Calculated properties

InF3(01-12), reaction In* + 3 F* + THF(g) → In vacancy + InF3(THF)(g) at a top In atom (originally bonded to 6 F), 1.17 nm² surface cell by rev-vdW-DF2//r2SCAN+rVV10 (remark: not checked against measurements) → ΔE_overall per atom removed 3.08 eV